Computed values

Cu7AuIn4 intermetallic (P2/m, monoclinic), on the lattice of Ni7AuIn4; GGA-PBEsol; calculated E_gap: 0.00 eV
GeO7SiY2 (Cm, monoclinic), -0.75% biaxial strain in the (010) plane; GGA-PBE; lattice parameter a: 6.929 Å; b lattice parameter: 9.227 Å; c: 4.857 Å; volumetric mass density: 4.274 g cm⁻³; ⟨dNN⟩: 1.793 Å; shortest bond length from Ge to its first coordination sphere: 1.752 Å
GePd4Si (P-6m2, hexagonal), on the lattice of Ni4GeSi; GGA-PBEsol; DOS near EF (about ±0.2 eV): 0.338 states/eV per atom
PbSrNb2O6 (lead strontium niobium oxide) (P4/mmm, tetragonal), +2.4% biaxial strain in the (001) plane; r²SCAN; mean atomic volume: 13.7 Å³/atom
Ge5Ni8Si3 (Pm, monoclinic), +1.5% shear strain between [100] and [010]; GGA-PBE; calculated E_gap: 0.00 eV
Sr2GeVO6 (P-3m1); SevenNet-l3i5 (machine-learned potential) (remark: without LO-TO splitting); highest optical phonon frequency at Γ: 662 cm⁻¹
AlAs3GaIn2P (Cm, monoclinic); LDA; calculated direct band gap: 0.403 eV
MgW (Cmmm), +0.75% biaxial strain in the (001) plane; GGA-PBEsol (remark: without LO-TO splitting); highest optical phonon frequency at Γ: 290 cm⁻¹
Cd3S2Te (P3m1); vdW-DF; enthalpy of formation: -0.64 eV/atom
MgY2C2 (magnesium yttrium carbide) (P-6m2, hexagonal); r²SCAN; mean atomic volume: 18.4 Å³/atom
RbZnMnF6 (rubidium zinc manganese fluoride) (Imma, orthorhombic); PBE+U; enthalpy of formation: -2.83 eV/atom
As3In7Sb4 (Cm, monoclinic); PET-OMAD-S (machine-learned potential); mean atomic volume: 31.7 Å³/atom